DFT results

Q: What does r²SCAN give for the Ruddlesden-Popper Sr₂HfO₄(100) surface in I4/mmm, tetragonal?
A: The E_surf is 1.0 J/m2.

Task: estimate the r²SCAN+rVV10 result for the RbW₃Te₃(101̄0) surface in P6₃/m, hexagonal.
Answer: workfunction 2.8 eV

Q: What does r²SCAN give for Y₉Co₈Al₇ in Pm, monoclinic?
A: The mean atomic volume is 19 Å^3/atom.

Q: What does r²SCAN give for NaLa₁₂Sn₂VO₂₄ in P1, triclinic?
A: The mass per unit volume is 5.91 g/cm^3, the energy relative to competing phases is 61 meV/atom and the E_coh per atom is 6.47 eV per atom.

Task: estimate the r²SCAN+rVV10 result for CsCuHgSnS₄ in C2, monoclinic.
Answer: mass per unit volume 4.73 g/cm^3, energy relative to competing phases 38 meV/atom and E_coh per atom 3.31 eV per atom

Q: What does r²SCAN give for Sm23Mg4Pt7 in P63mc?
A: The mean atomic volume is 29 Å^3/atom.

Q: What does r²SCAN give for the Ni₃Al₂Ge(001) surface in P4/mmm, tetragonal (no spin)?
A: The workfunction is 4.8 eV.

Q: What does r²SCAN give for Lu₃AlN in Pm3̄m, cubic?
A: The bulk modulus is 106 GPa.

Q: What does HSE06 give for CuSe (copper monoselenide) in Pbca, orthorhombic?
A: The theoretical energy gap is 0.9 eV.

Q: What does r²SCAN give for Cu₅O in I4/mmm, tetragonal?
A: The bulk modulus is 89 GPa.

Task: estimate the r²SCAN result for ScAl₃O₆ in R3, rhombohedral.
Answer: ΔEf -3.4 eV per atom

Q: What does r²SCAN give for CsBa₇Sc₄Nb₄O₂₄ in P4̄3m, cubic?
A: The bulk modulus is 154 GPa.